With HSE06+D3(BJ), we obtain for Sb2AsTeSe (C2/m) a computed bandgap of 0.00 eV.
Experimentally, bulk MnNi3 (ordered fcc, Pm-3m) has a band gap of 0 eV (metallic, no gap). Calculations on a (3 1 1) slab of L12 MnNi₃ (Pm3̄m, no. 221) (5.3 Å thick layer) with HSE06 yield a computed bandgap of 0.00 eV.
Calculations on a (1 0 0) slab of HfPt₇ (I4/mmm, no. 139) (5.9 Å thick layer) with PBEsol yield a computed bandgap of 0.00 eV.
Calculations on the (100) surface of IrRhCo2 (I-4m2) (3.6 Å film) with HSE06 yield a computed bandgap of 0.00 eV.
Calculations on a (100) film of Pt2Pd3Zn2 (about 13 Å thick (on the ordered crystal's own axes), with Cu for the outermost Pd) with vdW-DF-cx yield a computed bandgap of 0.00 eV.
Calculations on YAuCuSi₂ (I4̄m2, no. 119) with HSE06 yield a computed bandgap of 0.00 eV.
With HSE06, we obtain for the (110) surface of Mg3Gd (Fm-3m) (5.1 Å film) (remark: not the ground state) a computed bandgap of 0.00 eV.
Calculations on MgRh2Ni (I-4m2) with vdW-DF yield a computed bandgap of 0.00 eV.
Calculations on Cs₂SrPb₂Se₄ (C2/m, no. 12) with HSE06 yield a computed bandgap of 1.71 eV.
With r2SCAN, we obtain for Rh₃CuGa₄ (P4/mmm, no. 123) a computed bandgap of 0.00 eV.
Calculations on a (112̄0) slab of Th₂N₂S (P3̄m1, no. 164) (4.0 Å thick layer) with r2SCAN yield a computed bandgap of 1.82 eV.
Calculations on MgAl₂GeN₄ (Amm2, no. 38) with HSE06 yield a computed bandgap of 2.28 eV.
With r²SCAN+rVV10, we obtain for a (0 0 1) slab of MnCo₅Ga₆ (Immm, no. 71) (18.0 Å thick layer) a computed bandgap of 0.00 eV.
With r2SCAN, we obtain for the (11-20) surface of BaSrPdGa (R3m) (8.9 Å film) a computed bandgap of 0.00 eV.
With HSE06, we obtain for BaGa₂Ge₂ (I4/mmm, no. 139) a computed bandgap of 0.00 eV.
With HISS, we obtain for a (1 0 0) slab of SrMg₄Ga₂ (Cmmm, no. 65) (6.8 Å thick layer) a computed bandgap of 0.00 eV.
With sX-LDA, we obtain for GeHfO3 (R3m) a computed bandgap of 4.33 eV.
Calculations on the (111) surface of Mg2RuH6 (Fm-3m) (15.2 Å film) with vdW-DF-C09 yield a computed bandgap of 3.11 eV.
Calculations on a (1 1 0) slab of MgTi₂Nb (P4/mmm, no. 123) (4.7 Å thick layer) with HSE06 yield a computed bandgap of 0.00 eV.
With r²SCAN+rVV10, we obtain for BaSrTaNbO₆ (F4̄3m, no. 216) a computed bandgap of 0.00 eV.
With HSE06, we obtain for a (1 0 0) slab of Ca₃Mg₂In₃ (Immm, no. 71) (11.7 Å thick layer) a computed bandgap of 0.00 eV.
With HSE06, we obtain for Ru₄Ni₃ (C2/m, no. 12) a computed bandgap of 0.00 eV.
Calculations on orthorhombic BeSiN2 (Pna21) with PBEsol yield a computed bandgap of 4.95 eV.
Calculations on the (110) surface of Tl5BiTe4 (C2/m) (8.8 Å film) with HSE06 yield a computed bandgap of 1.46 eV.